Simulation summary

r2SCAN+rVV10 predicts that silicon-doped wurtzite Al₀.₆₇Sc₀.₃₃N (12.5% of the cation sites) with 4.17% compensating cation vacancies (fully relaxed, single Al₂₄Sc₁₆Si₆N₄₈ SQS) (remark: this method missed its lab check) has an optical permittivity perpendicular to c of 5.02 and an optical permittivity along c of 5.20. r2SCAN gives an In atom (bonded to 5 O and 1 H; to 6 O without the defect; 2.37 Å from the defect) at an O vacancy holding two H (charge +2; as one H on metal and a hydroxyl; the missing O was bonded to 3 In and 1 Zn; nearest metals Zn at 1.8 Å, In at 2.1 Å, In at 2.4 Å, In at 2.4 Å and Ga at 3.8 Å) in In-Ga-Zn oxide (amorphous, 2:1:1 metal atomic ratio) (remark: such values missed their lab check, which had only other elements; a learned potential made the glass) a quadrupole coupling C_Q of ¹¹⁵In of 219 MHz and a field-gradient asymmetry η of 0.78. PBEsol predicts that Gd,Ge-codoped polar orthorhombic (Pca2_1) ZrO₂ with Gd on 12.5% and Ge on 6.25% of the cation sites and compensating vacancies on 3.12% of the O sites (fully relaxed, single Zr₂₆Gd₄Ge₂O₆₂ SQS) (remark: not checked against measurements; the polar phase is strongly distorted) has a lattice constant a of 5.250 Å, a lattice constant b of 5.103 Å and a lattice constant c of 5.127 Å. r2SCAN gives the interstitial-interstitial N–O complex in copper dialuminide (space group I4/mcm, no. 140) (structure: θ phase, supercell size: 96 sites) (remark: not checked against measurements) a binding energy (of the most stable configuration found, positive if they attract) of 0.150 eV.